Calculated properties

MnRh (Pmma) was studied in r²SCAN (remark: not the ground state; doubtful), where its density of states within about 0.2 eV of the Fermi level equals 0.912 states/eV per atom and its mean Fermi velocity equals 3.594 10⁵ m/s.

MoW3 intermetallic (Immm, No. 71) (-1% (010) biaxial strain) was studied in r²SCAN, where its density of states within about 0.2 eV of the Fermi level equals 0.441 states/eV per atom, its mean Fermi velocity equals 7.687 10⁵ m/s, its energy relative to the unstrained cell equals 5.758 meV/atom and its mean in-plane stress, positive in tension equals -5.845 GPa.